Compound  Case  Functional  Remark  Ti 2p3/2 XPS peak position on a Fermi-referenced binding-energy scale calibrated with one measured line [eV]
(111) face of TiN with a full O adlayer, one-third H-capped, occupying the positions of the missing next N layer  surface Ti atom (bonded to 3 O, and to 2 F and Cl of the adsorbate; 1.2 Å above the adsorbate-free surface's top heavy atom) beside reacted ClF3 (split into Cl (on Ti), 2 × F (on Ti) and HF (with H from the slab, with no bond to the surface)), coverage 1.08 × 10¹⁴ cm⁻²  PBEsol ΔSCF on r²SCAN+rVV10 geometries  its lab check passed, but had no case like this; an idealized termination; its calibration, in a metal, may not carry over; other products may be lower  456.53
TiSi<sub>2</sub>(001) (Strukturbericht C54, clean surface)  surface Ti atom (bonded to H and 8 Si, and to C of the adsorbate; 0.1 Å above the adsorbate-free surface's top heavy atom) beside intact adsorbed InMe3, coverage 0.64 × 10¹⁴ cm⁻²  RPBE ΔSCF on r²SCAN+rVV10 geometries  its lab check passed, but had no case like this; the thin slab distorts; the surface is metastable, as it has a lower form; its calibration, in a metal, may not carry over; at best metastable, as a reacted form is lower  454.11